Calculated properties

Crystal, System, Theory, Mean outward shift of the defect site's first shell of neighbours [Å], Largest shift of a host atom [Å]
2H-tungsten(IV) selenide, "neutral Va_W, 24 atoms per supercell", PBE+D3(BJ), -0.037, 0.053